Crystal	System	Method	Remark	Result
adsorbed CH<sub>3</sub>F on alpha-quartz SiO<sub>2</sub>(0001), 9.7 geminal SiOH/nm²	coverage 0.70 × 10¹⁴ cm⁻², molecular state	RPBE-D3//r2SCAN+rVV10	the same calculation in r2SCAN+rVV10 missed its lab check	adsorption energy (negative if bound) -0.20 eV
Si(100)-(2×1) with one H on each dimer atom and adsorbed TaF<sub>5</sub>	coverage 0.85 × 10¹⁴ cm⁻², molecular state	HSE06-D3//r2SCAN+rVV10	not checked against measurements; counts from the monomer, though the vapour can be largely dimers	adsorption energy (negative if bound) -0.64 eV
CH<sub>3</sub>CHNCH<sub>3</sub>/Ru(10-11)	-	RPBE//rev-vdW-DF2	the same calculation in rev-vdW-DF2 missed its lab check	adsorption energy (negative if bound) -0.81 eV; formation energy (against CH4(g), NH3(g) and H2(g)) 3.00 eV
ZrCl4 adsorbed on bare monoclinic HfO2(-111)	coverage 0.76 per nm², intact	ωB97M-V//r2SCAN+rVV10	not checked against measurements; partly dissociated, with a bond stretched by over 18%	adsorption energy (negative if bound) -3.78 eV
CF<sub>3</sub>COOH/a-Si<sub>3</sub>N<sub>4</sub> (4.3 NH<sub>2</sub> nm⁻², 4.3 NH nm⁻²)	coverage 0.86 × 10¹⁴ cm⁻², molecular state	RPBE-D3//r2SCAN+rVV10	not checked against measurements; one small patch, and a learned potential made the glass; the surface is metastable, as it has a lower form; at best metastable, as a reacted form is lower in r2SCAN+rVV10	adsorption energy (negative if bound) -0.93 eV
HfCp2Cl2 adsorbed on hydroxylated monoclinic ZrO2(-111), with 4.5 bridging OH per nm²	coverage 0.75 per nm², intact	rev-vdW-DF2//r2SCAN+rVV10	not checked against measurements; partly dissociated, with a bond stretched by over 18%; at best metastable, as a reacted form is lower in r2SCAN+rVV10; a bond of the surface opens	adsorption energy (negative if bound) -1.20 eV
CO adsorbed on fluorinated wurtzite ZnO(10-10), with 11.9 F per nm²	coverage 0.75 per nm², intact	ωB97M-V//r2SCAN+rVV10	not checked against measurements; the surface is metastable, as it has a lower form; a bond of the surface opens	adsorption energy (negative if bound) -0.07 eV
AlCl₃ on the 0.5 ML threefold-O (2×1) precovered Mo(110) surface	associative (non-dissociative) adsorption at 0.89 nm⁻²	rev-vdW-DF2	not checked against measurements; counts from the monomer, though the vapour can be largely dimers; at best metastable, as a reacted form is lower in r2SCAN+rVV10	adsorption energy (negative if bound) -1.94 eV
AlCl₃-adsorbed fluorinated α-Al₂O₃(0001) slab with 5.1 terminal and 5.1 bridging F per nm²	associative (non-dissociative) adsorption at 0.73 nm⁻²	ωB97M-V//r2SCAN+rVV10	not checked against measurements; counts from the monomer, though the vapour can be largely dimers	adsorption energy (negative if bound) -1.57 eV
AlMe2Cl adsorbed on a free monolayer of WS2	coverage 0.72 × 10¹⁴ cm⁻², molecular state	rev-vdW-DF2//r2SCAN+rVV10	not checked against measurements; counts from the monomer, though the vapour can be largely dimers	adsorption energy (negative if bound) -0.53 eV
AlMeCl2 adsorbed on bare Ge(100), with buckled dimers (p(2×2))	coverage 0.78 × 10¹⁴ cm⁻², molecular state	RPBE-D3//r2SCAN+rVV10	the same calculation in r2SCAN+rVV10 missed its lab check; counts from the monomer, though the vapour can be largely dimers	adsorption energy (negative if bound) -1.25 eV
atomic H adsorbed on bare TiN(100)	coverage 0.86 per nm²	RPA@PBEsol//r2SCAN+rVV10	not checked against measurements	adsorption energy (negative if bound) -2.05 eV
Ga(NMe2)3 adsorbed on bare bixbyite In2O3(111)	coverage 0.56 × 10¹⁴ cm⁻², molecular state	rev-vdW-DF2//r2SCAN+rVV10	not checked against measurements; the gap nearly closes, so it's sensitive to the cell and method; counts from the monomer, though the vapour can be largely dimers	adsorption energy (negative if bound) -2.95 eV
SiH<sub>3</sub>Br/TiSi(210) adsorption system (Si-terminated surface, crystal axes chosen so that b < c < a)	-	r2SCAN+rVV10//rev-vdW-DF2	the same calculation in rev-vdW-DF2 missed its lab check	adsorption energy (negative if bound) -1.63 eV; formation energy (against SiH4(g), HBr(g) and H2(g)) -2.41 eV
RuO<sub>4</sub> adsorbed on the CH<sub>3</sub>-precovered Al-terminated RuAl(100) surface (2.8 CH<sub>3</sub>/nm²)	cell cross-section 1.07 nm^2	rev-vdW-DF2	this method missed its lab check on clean surfaces; the surface itself rearranges	adsorption energy (negative if bound) -7.76 eV; change in adsorption energy from the clean surface (positive if weaker) 0.11 eV
EtOH adsorbed on GaN(0001), with OH on three in four of the top Ga atoms and H2O on the rest	coverage 0.95 × 10¹⁴ cm⁻², molecular state	RPBE-D3//r2SCAN+rVV10	not checked against measurements; the slab has an unscreened polarization field; the surface is metastable, as it has a lower form	adsorption energy (negative if bound) -0.65 eV
Co(CH<sub>2</sub>CHCH<sub>2</sub>)(CO)<sub>3</sub>* on Co/Si-terminated CoSi(100) precovered with 3.8 CO/nm²	cell cross-section 1.56 nm^2	rev-vdW-DF2	this method missed its lab check on clean surfaces	adsorption energy (negative if bound) -2.20 eV